| Formula | Case | Method | Remark | Free energy of the product complex with respect to the isolated reactants at 25 °C [kJ/mol] |
|---|---|---|---|---|
| Si-Si bond cleavage in SiF₃-SiH₂SiH₃ (a cluster model of silicon) by OH⁻ in aqueous solution | associative attack at 1 molar etchant, with 3 more water molecules included explicitly | ωB97M-V/C-PCM//B3LYP-D4 | this method missed its lab check | -179.1 |
| H₃PO₄-mediated Ge–O bond scission in the GeO₂ model cluster Ge(OH)₃-OGe(OH)₃ in water | associative attack at 1 molar etchant, with 4 more water molecules included explicitly | r²SCAN-D4/SMD//B3LYP-D4 | this method missed its lab check | 4.2 |
| B-O bond-breaking reaction in wet etching of borosilicate glass (modeled as a BF₂-OSi(OH)₃ cluster) by aqueous HF | associative attack at 1 molar etchant, with 3 more water molecules included explicitly | ωB97M-V/C-PCM//B3LYP-D4 | this method missed its lab check | -36.7 |
| water-induced Ge–Ge bond scission in the GeF₃-GeH₃ cluster model of germanium in aqueous solution | associative reaction in pure water with 3 more waters included explicitly | ωB97M-V/SMD//B3LYP-D4 | this method missed its lab check | 20.3 |
| aqueous-phase scission of the gallium–oxygen bond in Ga(OH)₂(H₂O)-OGa(OH)₂(H₂O) (a molecular model for Ga₂O₃) by the H₂PO₄⁻ ion | extra explicit waters: 3, etchant: 1 M, path: new group binds to the metal first | ωB97M-V/SMD//B3LYP-D4 | this method missed its lab check; includes the metal's uptake of water; the metal may hold too few waters; forms with a further bridge, which can be much lower, were left out | -34.4 |
| HF-mediated Si–O bond scission in the SiO₂ model cluster Si(OH)₂F-OSi(OH)₃ in water | associative attack at 1 molar etchant, with 2 more water molecules included explicitly | r²SCAN-D4/SMD//B3LYP-D4 | this method missed its lab check | 5.0 |
| H₃PO₄-mediated In–Sb bond scission in the InSb model cluster In(OH)₂(H₂O)-SbH₂ in water | extra explicit waters: 3, etchant: 1 M, path: new group binds to the metal first | PBE0-D3(BJ)/SMD//B3LYP-D4 | this method missed its lab check; includes the metal's uptake of water; the metal may hold too few waters | 8.8 |
| Si-Si bond cleavage in Si(OH)₃-Si(SiH₃)₃ (a cluster model of silicon) by HF₂⁻ in aqueous solution | associative attack at 1 molar etchant, with 3 more water molecules included explicitly | LC-ωPBE-D3(BJ)/SMD//B3LYP-D4 | this method missed its lab check | -77.7 |
| breaking of the germanium-germanium bond in Ge(OH)F₂-GeH₃ (a molecular model of germanium) by the OH⁻ ion in water | associative attack at 1 molar etchant, with 3 more water molecules included explicitly | ωB97M-V/C-PCM//B3LYP-D4 | this method missed its lab check | -75.7 |
| Al–O bond scission in Al(OH)F(H₂O)-OAl(OH)₂(H₂O), a molecular model of Al₂O₃, via acidic hydrolysis with H₃O⁺ in water | hydrolysis reaction, 3 additional explicit waters, etchant concentration 1 mol/L | ωB97M-V/C-PCM//B3LYP-D4 | this method missed its lab check; includes the metal's uptake of water; the metal may hold too few waters; forms with a further bridge, which can be much lower, were left out | -54.7 |
| aqueous-phase scission of the hafnium–oxygen bond in Hf(OH)₃-OHf(OH)₃ (a molecular model for HfO₂) by the HF₂⁻ ion | extra explicit waters: 6, etchant: 1 M, path: new group binds to the metal first | ωB97M-V/SMD//B3LYP-D4 | this method missed its lab check; includes the metal's uptake of water; the metal may hold too few waters; forms with a further bridge, which can be much lower, were left out | -178.4 |
| the aqueous cleavage of the W-O bond of WO2(OH)-OWO2OH (a cluster model of WO3) by OH⁻ | 3 further explicit waters, etchant at 1 mol/L, hydrolysis | LC-ωPBE-D3(BJ)/SMD//B3LYP-D4 | this method missed its lab check; includes the metal's uptake of water; the metal may hold too few waters; forms with a further bridge, which can be much lower, were left out | -91.9 |
| hydrolysis of the Si–O bond in SiF₃-OSn(OH)₃ (tin silicate cluster model) by water in aqueous solution | associative reaction in pure water with 3 more waters included explicitly | LC-ωPBE-D3(BJ)/SMD//B3LYP-D4 | this method missed its lab check; includes the metal's uptake of water; the metal may hold too few waters; forms with a further bridge, which can be much lower, were left out | -33.7 |
| attack of the HO₂⁻ anion on the Si-N bond of the silicon nitride model cluster Si(NHSiH₃)(NH₂)₂-NH₂ in aqueous solution, cleaving it with the O-O bond of the anion preserved | associative attack at 1 molar etchant, with 3 more water molecules included explicitly | PBE0-D3(BJ)/SMD//B3LYP-D4 | this method missed its lab check | -21.7 |
| the aqueous cleavage of the Zr-O bond of Zr(OH)3-OZr(OH)3 (a cluster model of ZrO2) by HF | 2 further explicit waters, etchant at 1 mol/L, a path on which the metal first binds the new group | r²SCAN-D4/SMD//B3LYP-D4 | this method missed its lab check; includes the metal's uptake of water; the metal may hold too few waters; forms with a further bridge, which can be much lower, were left out | -55.8 |
| aqueous cleavage of the Si-As bond of SiF3-AsH2 (a cluster model of arsenic-doped silicon) by HF | associative attack at 1 molar etchant, with 3 more water molecules included explicitly | PBE0-D3(BJ)/SMD//B3LYP-D4 | this method missed its lab check; a structure keeps a stray imaginary mode | -57.0 |
| hydrolysis of the In–As bond in the InAs cluster model InCl₂(H₂O)-AsH₂ by H2O in aqueous solution | microsolvated by 3 additional waters, hydrolysis in pure water | ωB97M-V/C-PCM//B3LYP-D4 | this method missed its lab check; includes the metal's uptake of water; the metal may hold too few waters | 35.8 |
| the aqueous cleavage of the Ga-N bond of Ga(OH)2(H2O)-NHGa(OH)2(H2O) (a cluster model of GaN) by HF2⁻ | 3 further explicit waters, etchant at 1 mol/L, a path on which the metal first binds the new group | ωB97M-V/SMD//B3LYP-D4 | this method missed its lab check; includes the metal's uptake of water; the metal may hold too few waters; forms with a further bridge, which can be much lower, were left out | -51.4 |
| F⁻-induced rupture of the Si–Si bond in the model silicon cluster SiH(SiH₃)(OH)-SiH₃ in water with NH₄⁺ present | 3 more waters included explicitly, 1 mol dm⁻³ etchant with its components already associated, proceeds associatively | r²SCAN-D4/SMD//B3LYP-D4 | this method missed its lab check | -69.1 |
| water-induced Si–Si bond scission in the SiF₃-SiH₂OH cluster model of silicon in aqueous solution | associative reaction in pure water with 3 more waters included explicitly | PBE0-D3(BJ)/SMD//B3LYP-D4 | this method missed its lab check | -99.6 |
| oxidation of the Ge–Si bond in SiGe (modeled by the cluster Ge(OH)₃-SiH₃) by H₂O₂ combined with HF in aqueous solution | 3 additional explicit water molecules, 1 M preassociated etchant, stepwise oxidation | PBE0-D3(BJ)/SMD//B3LYP-D4 | this method missed its lab check | -418.1 |
| the aqueous cleavage of the Si-O bond of SiF3-OH by H3PO4 with H3O⁺ | 3 further explicit waters, etchant at 1 mol/L, its parts already together, associative path | ωB97M-V/SMD//B3LYP-D4 | this method missed its lab check | 35.9 |
| NH₃-aided breaking of the Si-Si bond by H2O under aqueous conditions in silicon modeled as the cluster SiH(SiH₃)(OH)-SiH₃ | associative attack at 1 molar etchant, with 3 more water molecules included explicitly | ωB97M-V/SMD//B3LYP-D4 | this method missed its lab check | -71.9 |
| aqueous cleavage of the Si-O bond of Si(CH(CH3)2)(OH)2-OSiH3 (a cluster model of a low-k film or a silane's monolayer) by water (helped by H3PO4) | associative attack at 1 molar etchant, with 3 more water molecules included explicitly | LC-ωPBE-D3(BJ)/SMD//B3LYP-D4 | this method missed its lab check | 38.7 |
| the aqueous cleavage of the In-As bond of In(OH)2(H2O)-AsH2 (a cluster model of InAs) by HF | 2 further explicit waters, etchant at 1 mol/L, a path on which the metal first binds the new group | PBE0-D3(BJ)/SMD//B3LYP-D4 | this method missed its lab check; includes the metal's uptake of water; the metal may hold too few waters | 38.7 |
| the aqueous cleavage of the Si-O bond of SiF3-OHf(OH)3 (a cluster model of a silicate of Hf) by H3PO4 | 3 further explicit waters, etchant at 1 mol/L, associative path | r²SCAN-D4/SMD//B3LYP-D4 | this method missed its lab check; includes the metal's uptake of water; the metal may hold too few waters; forms with a further bridge, which can be much lower, were left out | -36.3 |
| Si-Si bond cleavage in Si(SiH₃)₂F-SiH₃ (a cluster model of silicon) by NH₂O⁻ in aqueous solution | associative attack at 1 molar etchant, with 3 more water molecules included explicitly | ωB97M-V/C-PCM//B3LYP-D4 | this method missed its lab check | -134.1 |